1. (100) O$_4$TiV surface (space group I$\bar{4}$m2), 3.8 Å film: DFT-r2SCAN electron affinity 4.71 eV